First-principles data

formula; symmetry; functional; result
β-MgO₄S; -; r2SCAN; "electrons per atom (filled shells, S 3p) 1.2; band centre from the valence band top (filled shells, S 3p) -6.13 eV; electrons per atom (filled shells, O 2p) 5.0; band centre from the valence band top (filled shells, O 2p) -2.84 eV"
Mn-Pt compound MnPt₅; C2/m; r2SCAN; bulk modulus 237 GPa